compound; symmetry; theory; remark; top optical phonon [cm-1]
NaGaH4; Cmcm; r²SCAN; without LO-TO splitting; 1909